DFT results

| Formula | Space group | System | Theory | Remark | Result |
|---|---|---|---|---|---|
| Ba2ZnO3 | C2/c | S substituting for O (site 3 of 4), 1 in 12 | hybrid DFT (HSE06) | - | unit-cell edge length a 6.002 Å; b-axis lattice constant 11.58 Å; lattice constant c 12.71 Å; mean dopant–nearest-neighbour distance 2.298 Å; ΔV/V (per-atom volumes) 5.202 % |
| orthorhombic CsCuZrSe3 | Cmcm | neutral vacancy on the zirconium sublattice (V_Zr), 36-atom cell | DFT (PBEsol) | doubtful: the moment doesn't fit the electron count, so bands are partly filled on this k-mesh | total magnetization of the cell 0.657 μ_B; largest on-site spin moment 0.059 μ_B |
| trigonal Ga2Al2P3As(11-20) surface | P3m1 | 7.8 Å film | HISS+SOC | - | EA 3.5 eV |
| rhombohedral Y8CTe3S3 | R-3m | substitutional phosphorus on the sulfur site (P_S), 1 in 6 | DFT (r2SCAN) | - | density of electronic states g(E) within roughly 0.4 eV on either side of the Fermi level 0.447 states/eV per atom |
| rhombohedral Fe2Co2Al(0001) surface | R-3m | 8.3 Å film | DFT (PBEsol) | - | γ_surf 2.8 J m⁻² |
| cubic K2VBr6 | Fm-3m | - | r2SCAN+SOC | doubtful: the run may have ended in a false, metastable or unconverged electronic or spin state | density of electronic states g(E) within roughly 0.2 eV on either side of the Fermi level 0.703 states/eV per atom |
| hexagonal HfCu2Al(10-10) surface | P63/mmc | 3.6 Å film | DFT (PBEsol) | - | vacuum work function 3.8 eV |
| cubic Sc4Ir7Ge6 | Im-3m | substitutional tungsten on the scandium site (W_Sc), 1 in 8 | DFT (r2SCAN) | - | unit-cell edge length a 8.135 Å; ⟨d⟩ from the doped site to its 12 NNs 2.877 Å; ΔV/V (per-atom volumes) -0.439 % |